[RPBE on rescaled r2SCAN geometries] copper dialuminide in I4/mcm, unsupported (101) film with a thickness of 1.12 nm, made, 18 atomic planes, both sides ending in Al 0.34 Å above the adjacent Cu plane as cut, ordered H overlayer adsorbed on the upper side at 4.3 atoms nm⁻², current in the [1-1-1] direction at 300 K (remark: not checked against measurements): ballistic conductance per width (Fermi level shifted by -0.2 eV) = 7.57 G₀/nm, ballistic conductance per width (Fermi level shifted by -0.1 eV) = 7.90 G₀/nm, ballistic conductance per width (Fermi level shifted by +0.1 eV) = 6.71 G₀/nm, ballistic conductance per width (Fermi level shifted by +0.2 eV) = 7.18 G₀/nm
[RPBE on rescaled r2SCAN geometries] titanium trialuminide in I4/mmm, unsupported (112) film with a thickness of 0.91 nm, made, D0_22, 4 atomic layers thick, T = 300 K, transport along [1-10] (remark: not checked against measurements; functionals differ widely on its moments): ballistic conductance per width = 4.31 G₀/nm, ballistic conductance per cross-sectional area = 0.360 ×10¹⁵ S/m², ratio to the bulk's ballistic conductance per area = 0.753, ratio to the bulk's conductivity (at the same constant relaxation time) = 0.411